First-principles data

TiSiC₂ (P6₃mc), neutral H interstitial (Hᵢ), 32-atom simulation cell by HSE06 => theoretical widest band gap in the vicinity of the Fermi level 1.594 eV, theoretical ε(lowest unoccupied) − ε(highest occupied) 0.000 eV